[vdW-DF3-opt2] Ge8S3Te5 (Pm, no. 6), neutral Ge on the Te site (site 1 of 5), 32-atom supercell, referenced to the pure elements (remark: doubtful: it includes the strain energy of another functional's geometry): formation enthalpy = 1.15 eV
[GGA-PBEsol] Cu3Ge (copper germanide) (P63/mmc, no. 194), neutral Ge vacancy, Cu-rich case, periodic cell with 24 atoms: formation enthalpy = 1.17 eV
[optB88-vdW] TiTaCo3Cu (R3m, no. 160), neutral Ti vacancy, 24-atom supercell, referenced to the pure elements (remark: doubtful: it includes the strain energy of another functional's geometry): formation enthalpy = 2.53 eV
[GGA-PBEsol] CdIn2GeO6 (R3, no. 146), neutral In vacancy (site 1 of 2), 40-atom supercell, referenced to the pure elements: formation enthalpy = 8.15 eV
[HSE06] Ga6PAs5 (P-4m2, no. 115), neutral Ga vacancy (site 1 of 3), 24-atom supercell, referenced to the pure elements (remark: doubtful: it includes the strain energy of another functional's geometry): formation enthalpy = 4.25 eV
[r²SCAN] B6N5P (Pmm2, no. 25), neutral P vacancy, 48-atom supercell, referenced to the pure elements: formation enthalpy = 0.73 eV
[HSE06] Sr4Ca3Au2 (C2/m, no. 12), neutral N interstitial defect, 27-atom supercell, referenced to the pure elements (remark: doubtful: it includes the strain energy of another functional's geometry): formation enthalpy = -1.28 eV
[SOGGA11] In2NAs (P1), neutral As vacancy (site 1 of 3), 24-atom cell, from the pure elements (remark: doubtful: it includes the strain energy of another functional's geometry): formation enthalpy = 1.00 eV
[GGA-PBEsol] Ca8AuBi5 (I-4, no. 82), neutral Bi vacancy (site 1 of 2), 28-atom supercell, referenced to the pure elements (remark: doubtful): formation enthalpy = 2.55 eV
[r²SCAN] Hf3Se2, neutral Hf vacancy (8-fold site) in a sheet, 20-atom cell, Hf-rich: formation enthalpy = 1.92 eV
[r2SCAN+SOC] MgScPt4Si2 (Amm2, no. 38), neutral Pt vacancy (site 2 of 2), 24-atom supercell, referenced to the pure elements (remark: doubtful: it includes the strain energy of another functional's geometry): formation enthalpy = 2.01 eV
[PET-OMAD-S (machine-learned potential)] ZrGaAl2 (I4/mmm, no. 139), neutral Ga on the Al site, 36-atom supercell, referenced to the pure elements: formation enthalpy = -0.09 eV
[LDA] ScIn2AlO6 (R3, no. 146), neutral In on the Al site, 40-atom supercell, referenced to the pure elements (remark: doubtful: it includes the strain energy of another functional's geometry): formation enthalpy = 3.91 eV
[r2SCAN+SOC] HfNbMo2N4 (P3m1, no. 156), neutral Nb on the Hf site, 32-atom supercell, referenced to the pure elements (remark: doubtful: it includes the strain energy of another functional's geometry): formation enthalpy = 0.66 eV
[r2SCAN+rVV10] ScZnCrO4 (Imma), neutral Sc-on-Zn antisite, 28-atom cell, from the pure elements: formation enthalpy = -2.80 eV
[AM05] RbNaCuAs (P21/m, no. 11), neutral Cu on the As site, 32-atom supercell, referenced to the pure elements: formation enthalpy = 3.70 eV
[BLYP] Ta2WV3C6 (C2/m, no. 12), neutral Ta vacancy, 24-atom supercell, referenced to the pure elements (remark: doubtful: it includes the strain energy of another functional's geometry): formation enthalpy = 2.79 eV
[SevenNet-l3i5 (machine-learned potential)] Co2NiCuAl4 (P4/mmm, no. 123), neutral Al vacancy, 32-atom supercell, referenced to the pure elements: formation enthalpy = 2.29 eV
[r²SCAN] Ba2SrAg2 (P4/mbm), neutral Ag vacancy, 30-atom cell, from the pure elements: formation enthalpy = 0.76 eV
[PET-OMAD-S (machine-learned potential)] YZr3N4 (Cmmm, no. 65), neutral N vacancy (next to 2 Y and 4 Zr), 32-atom supercell, referenced to the pure elements: formation enthalpy = 3.78 eV
[PET-OMat-S (machine-learned potential)] Th3Pt4 (R-3, no. 148), neutral Pt vacancy (site 3 of 3), Th-rich case, periodic cell with 28 atoms: formation enthalpy = 0.21 eV
[LDA] Hf3Rh3Ni2B (P-62m), neutral Rh-on-Hf antisite, 27-atom cell, from the pure elements (remark: doubtful: it includes the strain energy of another functional's geometry): formation enthalpy = 1.93 eV
[GGA-PBEsol] Y3GaN (Cmcm, no. 63), neutral Y vacancy (14-fold site), 30-atom supercell, referenced to the pure elements: formation enthalpy = 2.97 eV
[r2SCAN+D3(BJ)] Ti2S3 (titanium(III) sulfide) (P-31c, no. 163), neutral Ti self-interstitial, Ti-rich case, periodic cell with 40 atoms: formation enthalpy = -1.50 eV
[LDA] Ca3La2 (R-3m, no. 166), neutral H interstitial defect, Ca-rich case, periodic cell with 35 atoms (remark: doubtful: it includes the strain energy of another functional's geometry): formation enthalpy = -0.88 eV
[optB88-vdW] PdCuSn4 (Fmmm, no. 69), neutral Pd on the Cu site, 24-atom supercell, referenced to the pure elements (remark: doubtful: it includes the strain energy of another functional's geometry): formation enthalpy = -1.13 eV
[LDA] Ga8P5As3 (P3m1, no. 156), neutral Ga vacancy (site 2 of 8), 48-atom supercell, referenced to the pure elements (remark: doubtful: it includes the strain energy of another functional's geometry): formation enthalpy = 4.30 eV
[r2SCAN+D4] Ga7As2Sb5 (Cm, no. 8), neutral Sb vacancy (site 1 of 5), 42-atom supercell, referenced to the pure elements (remark: doubtful: it includes the strain energy of another functional's geometry): formation enthalpy = 2.98 eV
[LDA] In5Al (Fmmm, no. 69), neutral Al on the In site (10-fold site), In-rich case, periodic cell with 24 atoms (remark: doubtful: it includes the strain energy of another functional's geometry): formation enthalpy = -0.17 eV
[r²SCAN] InAl4Sb5 (I-4m2, no. 119), neutral Al self-interstitial, 30-atom supercell, referenced to the pure elements: formation enthalpy = 2.57 eV
[r2SCAN+SOC] Y3Sc2GaN6 (Cm, no. 8), neutral Sc on the Y site (site 2 of 3), 36-atom supercell, referenced to the pure elements: formation enthalpy = -0.20 eV
[r²SCAN] Ti2InS (R3m), neutral O interstitial, 28-atom cell, from the pure elements: formation enthalpy = -3.18 eV